First-principles data

Calculations on W3Zn2CdGa6 in Fmmm with PET-OMAD-S (machine-learned potential) (remark: without LO-TO splitting) yield a top optical phonon of 249 cm⁻¹.
Calculations on hexagonal ordered Ca2NCl0.5I0.5 in No. 187 with DFT-PBEsol yield a bulk modulus of 60 GPa.
With DFT-PBEsol, we obtain for tetragonal Al2LaSiZn in No. 107 a resistivity at 300 K of 20 μΩ cm.
Calculations on rhombohedral CuGaLaNi in No. 160 (uniaxial strain ε = +3% along [1-100]) with DFT (r2SCAN) yield a computed band gap of 0.0 eV.
With hybrid DFT (HSE06), we obtain for CrB-type GeY (+1.6% (001) biaxial strain, out-of-plane dimension fixed) a computed band gap of 0.0 eV. In the lab, unstrained GeY (Cmcm) shows a band gap of 0 eV (metallic, no gap).
With hybrid DFT (HSE06), we obtain for orthorhombic GeO4Sr2 in No. 40 a computed smallest direct gap of 4.981 eV.
Calculations on cubic CdPt3 in No. 221 (+1.6% (001) biaxial strain, out-of-plane dimension fixed) with DFT-PBEsol yield a density of states within about 0.2 eV of the Fermi level of 0.940 states/eV per atom, a mean Fermi velocity of 4.226 10⁵ m/s, an energy relative to the unstrained cell of 11.43 meV/atom and a mean in-plane stress, positive in tension of 6.886 GPa.
Calculations on hexagonal Ni6Si4Ti in No. 187 with DFT-PBEsol yield a lowest optical phonon at the zone centre (negative if imaginary) of 118.8 cm⁻¹, a resistivity from phonons at 300 K (in the basal plane) of 62.52 μΩ cm, a resistivity from phonons at 300 K (along c) of 35.56 μΩ cm, an electron-phonon coupling constant λ of 0.325 and an electrons' mean free path at 300 K of 4.676 nm.